First-principles data

At the r2SCAN level, Ba8PdPt2In (P2/m) shows a wavelength of the reflectance dip of 430 nm and a reflectivity at the dip of 20 %.